BaMgAsH (P4/nmm), neutral arsenic vacancy, 32-atom cell, from the pure elements / r2SCAN meta-GGA / formation energy E_f: 4.09 eV
2H-BaNiO3, substitutional europium impurity at the barium site, 1 in 6 / r2SCAN meta-GGA / calculated widest DOS gap near the Fermi level E_F: 0.940 eV / calculated energy of the lowest unoccupied state relative to the highest occupied state: 0.198 eV
Mg3Zr4 (P6_3/m), substitutional tin impurity at the magnesium site, 1 in 12 / r2SCAN meta-GGA / energy of substitution: -1.15 eV
V8Mo (I4/mmm), (101) surface plane, 11.3 Å film / HSE06 hybrid DFT / electron work function: 3.79 eV
Y2Pt4InGa (P-3m1) / r2SCAN meta-GGA / volume per atom: 19.5 Å³ per atom
BaMgAl2 (C2/m) / DFT (PBEsol) / Θ_D (elastic): 267.0 K
Hf2CSb (R-3m), (11-20) surface plane, 10.1 Å film / r2SCAN+rVV10 / electron work function: 4.20 eV
ZrIBr2 (Amm2), substitutional chlorine impurity at the iodine site, 1 in 8 / HISS / calculated energy of the lowest unoccupied state relative to the highest occupied state: 1.279 eV